{"compound": "Sr2ZrAlO6", "space_group": "Fm-3m", "method": "HSE12+SOC", "calculated band gap [eV]": 0.00}
{"compound": "Sr2AuAs", "space_group": "Fm-3m", "method": "r²SCAN0", "calculated band gap [eV]": 1.54}
{"compound": "NbRuNiAl", "space_group": "F-43m", "method": "r2SCAN meta-GGA", "calculated band gap [eV]": 0.00}
{"compound": "VPd2Al", "space_group": "Fm-3m", "system": "in the VNi2Al lattice", "method": "AM05", "calculated band gap [eV]": 0.00}
{"compound": "Li2TaNbO6", "space_group": "Imm2", "method": "HISS", "calculated band gap [eV]": 4.86}
{"compound": "RuPdGaAl", "space_group": "F-43m", "method": "HSE06 hybrid DFT", "calculated band gap [eV]": 0.00}
{"compound": "SrMg5P4", "space_group": "P-3m1", "method": "DFT-LDA", "calculated band gap [eV]": 1.07}
{"compound": "Co3NiMn4", "space_group": "Im-3m", "method": "PBEsol+DMFT", "calculated band gap [eV]": 0.00}
{"compound": "Cr5Te", "space_group": "Cmmm", "system": "at 8 GPa", "method": "PBEsol+DMFT", "calculated band gap [eV]": 0.00}
{"compound": "In3AlP3Sb", "space_group": "Pmm2", "method": "revTPSS", "calculated band gap [eV]": 0.58}
{"compound": "GaSc4InN6", "space_group": "P3m1", "method": "r²SCAN+D3(BJ)-ATM", "calculated band gap [eV]": 0.86}
{"compound": "Ti2MoPd", "space_group": "Fm-3m", "method": "OFR2", "calculated band gap [eV]": 0.00}
{"compound": "HgSbP", "space_group": "R3m", "system": "on the lattice of HgAsP", "method": "HSE06 hybrid DFT", "calculated band gap [eV]": 0.00}
{"compound": "MgRh2Zn", "space_group": "Fm-3m", "system": "in the MgRh2Si lattice", "method": "HSE06 hybrid DFT", "calculated band gap [eV]": 0.00}
{"compound": "Sc2PbTiO6", "space_group": "R3", "system": "+2.4% (0001) biaxial strain", "method": "HSE06 hybrid DFT", "calculated band gap [eV]": 3.65}
{"compound": "NiY2SiO6", "space_group": "R-3", "method": "r2SCAN meta-GGA", "calculated band gap [eV]": 2.99}